Computed values

Mg2Li2TeO6 in C2/m, no. 12 by r²SCAN → nearest neighbours (Te–O) 1.92 Å, nearest neighbours (Mg–O) 2.05 Å, nearest neighbours (Li–O) 2.14 Å
EuCm(PO4)2 in I-4m2, no. 119 by r²SCAN → nearest neighbours (P–O) 1.54 Å, nearest neighbours (Cm–O) 2.39 Å, nearest neighbours (Eu–O) 2.39 Å
Al2Pd8Se in P4/mmm, no. 123 by r²SCAN → nearest neighbours (Pd–Se) 2.56 Å, nearest neighbours (Pd–Al) 2.71 Å, nearest neighbours (Pd–Pd) 2.72 Å
TlRb4Cl5 in I4/m, no. 87 by r2SCAN+rVV10 → nearest neighbours (Tl–Cl) 3.22 Å, nearest neighbours (Rb–Cl) 3.24 Å
RaGeO3 in P212121, no. 19 by r²SCAN → nearest neighbours (Ge–O) 1.72 Å, nearest neighbours (Ra–O) 2.73 Å
KYbP2O7·2H2O in P21/c, no. 14 by r²SCAN → nearest neighbours (H–O) 0.97 Å, nearest neighbours (P–O) 1.51 Å, nearest neighbours (Yb–O) 2.21 Å, nearest neighbours (K–O) 2.67 Å
NaPtAtO6 in P312 by r²SCAN → nearest neighbours (Pt–O) 1.99 Å, nearest neighbours (At–O) 2.05 Å, nearest neighbours (Na–O) 2.41 Å
Ni7Ca3Si2 in R-3m, no. 166 by r²SCAN → nearest neighbours (Ni–Si) 2.27 Å, nearest neighbours (Ni–Ni) 2.51 Å, nearest neighbours (Ca–Si) 2.98 Å, nearest neighbours (Ca–Ni) 2.99 Å
BaF3 in R-3m by r²SCAN → nearest neighbours (F–F) 2.22 Å, nearest neighbours (Ba–F) 2.67 Å
C24H23NO5S in P1, no. 1 by r2SCAN+rVV10 → nearest neighbours (H–O) 0.98 Å, nearest neighbours (H–N) 1.02 Å, nearest neighbours (C–H) 1.08 Å, nearest neighbours (C–O) 1.21 Å, nearest neighbours (C–C) 1.37 Å, nearest neighbours (C–S) 1.71 Å
FeSrGe2 in P21/m, no. 11 by r²SCAN → nearest neighbours (Fe–Ge) 2.45 Å, nearest neighbours (Sr–Ge) 3.22 Å
Al2PdHf2 in P4/mbm, no. 127 by r²SCAN → nearest neighbours (Pd–Al) 2.48 Å, nearest neighbours (Hf–Al) 2.78 Å
RuBiSb in P21/c by r²SCAN → nearest neighbours (Ru–Sb) 2.64 Å, nearest neighbours (Ru–Bi) 2.74 Å
Y4PtGa3 in Imm2 by r²SCAN → nearest neighbours (Ga–Ga) 2.56 Å, nearest neighbours (Pt–Ga) 2.78 Å, nearest neighbours (Y–Ga) 2.99 Å, nearest neighbours (Y–Pt) 2.99 Å
SnBSe3 in P1, no. 1 by r2SCAN+rVV10 → nearest neighbours (B–Se) 2.04 Å, nearest neighbours (Sn–Se) 2.66 Å
PaAuNaTe3 in P21/m, no. 11 by r2SCAN+rVV10 → nearest neighbours (Au–Te) 2.77 Å, nearest neighbours (Pa–Te) 3.02 Å, nearest neighbours (Na–Te) 3.24 Å
La4GeS2 in Cmcm, no. 63 by r2SCAN+rVV10 → nearest neighbours (La–S) 2.85 Å, nearest neighbours (La–Ge) 3.04 Å
Sr2VF6 in P21/c by r2SCAN+U → nearest neighbours (V–F) 2.04 Å, nearest neighbours (Sr–F) 2.44 Å
ZnAu3Cu12 in P4/mmm, no. 123 by r²SCAN → nearest neighbours (Cu–Cu) 2.55 Å, nearest neighbours (Cu–Zn) 2.55 Å, nearest neighbours (Cu–Au) 2.62 Å
L12 CuPt3 in Pm-3m, no. 221 by r²SCAN → nearest neighbours (Pt–Cu) 2.73 Å, nearest neighbours (Pt–Pt) 2.73 Å
CrLiKCl6 in C2, no. 5 by r2SCAN+U+rVV10 → nearest neighbours (Cr–Cl) 2.29 Å, nearest neighbours (Li–Cl) 2.47 Å, nearest neighbours (K–Cl) 3.06 Å
Pt4Ba2GeAs3 in P-4m2, no. 115 by r²SCAN → nearest neighbours (Pt–As) 2.55 Å, nearest neighbours (Pt–Ge) 2.55 Å, nearest neighbours (Ba–Ge) 3.39 Å
K3B3O4(OH)4·2H2O in Cmc21, no. 36 by r²SCAN → nearest neighbours (H–O) 0.98 Å, nearest neighbours (B–O) 1.36 Å, nearest neighbours (K–O) 2.60 Å
UPa3K4O12 in Im-3m, no. 229 by r²SCAN → nearest neighbours (U–O) 2.16 Å, nearest neighbours (Pa–O) 2.17 Å, nearest neighbours (K–O) 3.07 Å